diamond (C), substitutional Au dopant (AuC), q = -1, 2 unpaired spins by r2SCAN (remark: rough, as its spin state depends on the k-points) => off-center displacement of Au 0.08 Å
Si, substitutional Au dopant (AuSi), in the q = -1 charge state by r2SCAN (remark: rough, as its electronic state depends on the k-points) => off-center displacement of Au 0.04 Å
InP, Au dopant on an In site (AuIn), in the q = -2 charge state by r2SCAN => off-center displacement of Au 0.00 Å